Computed values

[DFT-r2SCAN] InGaZnO4 (amorphous, quench rate = 3 K/ps), Zn atom (neighbours O at 1.92, 1.99, 2.01 and 2.25 Å; nearest metal Zn at 3.04 Å; 3.04 Å from the defect) at an O vacancy (charge +2; the missing O was bonded to 1 In, 1 Ga and 2 Zn; nearest metals Zn at 1.8 Å, Zn at 1.8 Å, Ga at 2.7 Å, In at 3.0 Å and Zn at 3.0 Å) (remark: not checked against measurements; a learned potential made the glass; includes a lasting rearrangement of the glass; without the cell's charged background, about 0.2 eV higher per unit of positive charge; with the core hole its sign may differ): Zn 1s BE shift (initial state only) vs. mean Zn BE of the defect-free film = 0.73 eV, initial-state ΔBE(Zn 1s) vs. the same atom without the defect = 0.54 eV